Calculated properties

1. HgAsP in P3m1: PET-MAD-S 1.6 (machine-learned potential) bulk modulus B 23 GPa